First-principles data

HSE gives the Be–Si complex (Be_Ga–Si_Ga) in GaN (remark: shallow levels aren't counted) a charge state with the lowest formation energy at every E_F in the gap of 0 e.

HSE predicts that the Al–Mg complex (Al_Zn–Mg_Zn) in monoclinic ZnGaInO4 (P2/m) (chemically ordered alloy) (remark: shallow levels aren't counted) has a charge state with the lowest formation energy at every E_F in the gap of 1 e.

HSE gives the Si–O complex (Si_Ge–O_i) in Ge (remark: shallow levels aren't counted) a charge state with the lowest formation energy at every E_F in the gap of 0 e.

HSE gives the Be–Li complex (Be_Ga–Li_i) in GaAs (remark: shallow levels aren't counted) a charge state with the lowest formation energy at every E_F in the gap of 0 e.